We ran r²SCAN on Ca3Y3ScS8 (R-3m) and found that its mean Bader basin volume (Ca) is 13.2 Å³, its mean Bader basin volume (Y) is 14.9 Å³, its mean Bader basin volume (Sc) is 10.5 Å³ and its mean Bader basin volume (S) is 31.0 Å³.
We ran r²SCAN on Sc₄Rh₇Si₆ (Im-3m) and found that its mean Bader basin volume (Sc) is 10.1 Å³, its mean Bader basin volume (Rh) is 18.3 Å³ and its mean Bader basin volume (Si) is 14.7 Å³.
When Sr2Ag3Zn4Ga (P-4m2) is calculated with r²SCAN, the mean Bader basin volume (Sr) is 19.8 Å³, the mean Bader basin volume (Ag) is 25.2 Å³, the mean Bader basin volume (Zn) is 19.2 Å³ and the mean Bader basin volume (Ga) is 22.1 Å³.
When ScTaP₂ (R3m) is calculated with r²SCAN, the mean Bader basin volume (Sc) is 10.3 Å³, the mean Bader basin volume (Ta) is 14.3 Å³ and the mean Bader basin volume (P) is 22.0 Å³.
When C5H3BrOS (P21/c) is calculated with r2SCAN+rVV10, the mean Bader basin volume (C) is 10.1 Å³, the mean Bader basin volume (H) is 5.9 Å³, the mean Bader basin volume (O) is 18.7 Å³, the mean Bader basin volume (S) is 24.0 Å³ and the mean Bader basin volume (Br) is 33.8 Å³.
When NpMoO₄ (Cmmm) is calculated with r2SCAN+U, the mean Bader basin volume (Np) is 15.2 Å³, the mean Bader basin volume (Mo) is 12.7 Å³ and the mean Bader basin volume (O) is 13.0 Å³.
When Tl₂AgSn₃S₈ (R3m) is calculated with r2SCAN+rVV10, the mean Bader basin volume (Tl) is 35.8 Å³, the mean Bader basin volume (Ag) is 16.5 Å³, the mean Bader basin volume (Sn) is 14.5 Å³ and the mean Bader basin volume (S) is 28.5 Å³.
We ran r2SCAN+rVV10 on C₂H₈CdCl₃N (P2₁/c) and found that its mean Bader basin volume (N) is 10.3 Å³, its mean Bader basin volume (H) is 5.6 Å³, its mean Bader basin volume (Cd) is 15.9 Å³, its mean Bader basin volume (C) is 9.6 Å³ and its mean Bader basin volume (Cl) is 30.7 Å³.
When BiMo₂O₇(O₃) (P2₁/m) is calculated with r2SCAN+rVV10, the mean Bader basin volume (Bi) is 17.1 Å³, the mean Bader basin volume (Mo) is 10.1 Å³ and the mean Bader basin volume (O) is 14.5 Å³.
We ran r²SCAN on Ca2IrZn7 (P-4m2) and found that its mean Bader basin volume (Ca) is 14.0 Å³, its mean Bader basin volume (Ir) is 25.2 Å³ and its mean Bader basin volume (Zn) is 18.1 Å³.
We ran r2SCAN+rVV10 on Tl3Y2CrSe6 (C2/m) and found that its mean Bader basin volume (Tl) is 29.6 Å³, its mean Bader basin volume (Y) is 15.1 Å³, its mean Bader basin volume (Cr) is 11.4 Å³ and its mean Bader basin volume (Se) is 31.7 Å³.
When K₂PbCdI₆ (R3) is calculated with r2SCAN+rVV10, the mean Bader basin volume (K) is 23.4 Å³, the mean Bader basin volume (Pb) is 26.7 Å³, the mean Bader basin volume (Cd) is 18.9 Å³ and the mean Bader basin volume (I) is 53.2 Å³.